BiSbBr6 (R3)
functional: DD-r²SCANH with spin-orbit coupling
theoretical bandgap energy: 3.04 eV

Th3Ge2 (P4/mbm), (201) slab
functional: r²SCAN
workfunction: 3.31 eV

CaPtH6 (R-3m)
functional: PET-MAD corrected by r²SCAN, by classical dynamics
remark: an upper limit
log10 of the H tracer diffusion coefficient (or its upper bound) at 600 K with 2% H vacancies, from MD with a DFT-corrected potential: -6.19 cm²/s
log H-ion conductivity (or upper bound) at 600 K with 2% H vacancies: -0.91 log₁₀ of S/cm

Mg2Zn5Ge4TeO18 (P3)
functional: GGA-PBEsol
theoretical minimum vertical gap between the valence and conduction bands: 2.25 eV

Ga4PAs3 strained by +0% and capped with GaInP2, cation layer first
functional: GGA-PBEsol
absolute barrier strain: 0.946 %

zinc-blende CdTe, start: r²SCAN
functional: GW (G0W0@r²SCAN)
theoretical bandgap energy: 1.80 eV
experiment: band gap 1.44 eV (298 K)

Rb2BeTiO4 (F-43m)
functional: r²SCAN
volume: 15.6 Å³/atom

SrSeF (Cmce)
functional: vdW-DF3-opt2
volume: 21.6 Å³/atom

beta-LiAlH4
functional: PET-MAD corrected by rev-vdW-DF2, by classical dynamics
H diffusion activation energy Ea (2% of H sites vacant, MD with a DFT-corrected MLIP): 0.23 eV
log10 of the H tracer diffusion coefficient (or its upper bound) at 600 K with 2% H vacancies, from MD with a DFT-corrected potential: -6.04 cm²/s
log H-ion conductivity (or upper bound) at 600 K with 2% H vacancies: -0.80 log₁₀ of S/cm

BaSrCaPt3 (Cmcm)
functional: r²SCAN+rVV10
magnetization M: 0.00 μB per atom

Si: silicon with 1 Na added and 3 Si removed, in charge state −1, structure 7e6770
functional: PBEsol
energy relative to the starting structure: -2.16 eV

wurtzite LaN
functional: r²SCAN
ΔEf: -1.50 eV per atom
experiment: LaN (Fm-3m): formation enthalpy -1.54 eV/atom (298 K)